Simulation summary

At the r2SCAN+D3(BJ)-ATM+SOC level, a Cd-on-Ga substitution (site 2 of 4) in ordered GaTe0.75S0.25 (P-3m1, No. 164) (site fraction 1/24) (remark: doubtful: it includes the strain energy of another functional's geometry) shows a substitution energy E_sub of 0.90 eV. At the DFT-HSE06 level, the (010) surface of Ag2Cr2SnS6 (C2/m) (10.7 Å film) shows an electron affinity (EA) of 4.29 eV. According to vdW-DF3-opt2, an Ir-on-Ru substitution in Al2La5Ru3 (I2_13, No. 199) (site fraction 1/12) has a calculated energy gap between occupied and unoccupied states of 0.000 eV. At the SOGGA11 level, Bi3SbTe4Y8 (R-3m, No. 166) shows a mean density of states in a window of roughly ±0.4 eV centred on E_F of 0.411 states/eV per atom. At the DFT-PBEsol level, the (10-10) surface of β1-F6K2U (22.7 Å thin film) shows a nearest-neighbor distance averaged over all atoms of 2.360 Å, a distance between the top and bottom atomic planes of the slab of 20.58 Å and a separation of the closest pair of atoms of 2.220 Å. At the DFT-HSE06 level, a (100)-oriented film of Fe4Ni5 (around 11 Å thick, {110} surface in the parent cubic setting, substitutional Co on the outermost Fe sites) shows a calculated E_g of 0.00 eV. According to MACE-MPA-0 (machine-learned potential), a neutral Na vacancy in Ba2H6LiNa (P4/mmm, No. 123) (40 atoms per supercell, pure elements as reference) has an E_form of 1.18 eV. At the rMS-RPBEl level, Bi2O2Te (I4/mmm) shows a mean density of states in a window of roughly ±0.4 eV centred on E_F of 0.070 states/eV per atom. According to r2SCAN+SOC, a Sn-on-Ta substitution in Pd2Ta (Immm, No. 71) (site fraction 1/9) has a mean density of states in a window of roughly ±0.4 eV centred on E_F of 0.539 states/eV per atom. At the optPBE-vdW level, Al4CoRuSc3 (P-6, No. 174) shows an E_f of -0.58 eV/atom. At the HISS+SOC level, the (100) surface of AgAl2CuSe4 (I-42m, No. 121) (5.6 Å thin film) shows an E_vac − E_VBM of 6.54 eV. According to MS1, the (110) surface of CaAuInGa (Cmc21) (8.3 Å film) (remark: doubtful) has a mean density of states in a window of roughly ±0.2 eV centred on E_F of 0.416 states/eV per atom. At the SevenNet-l3i5 (machine-learned potential) level, PdSmZn (P-62m, No. 189) (remark: doubtful: it relaxed to a cell whose proportions differ from the given one's by over 8%) shows an E_f of -0.72 eV/atom. According to DFT (LDA), A15 AlNb3 has a mean density of states in a window of roughly ±0.4 eV centred on E_F of 1.282 states/eV per atom. According to DFT-HSE06, Hf substituting for Ti (next to 2 Ir and 6 Ru) in Ti6Ru5Ir (Immm) (1 in 12) has a substitution energy E_sub of 0.36 eV. According to PBEsol+D3, a neutral Se interstitial in Cd3Zn3S4Se2 (P1) (36-atom cell) has a calculated maximum gap around the Fermi energy of 0.955 eV and a calculated energy gap between occupied and unoccupied states of 0.955 eV.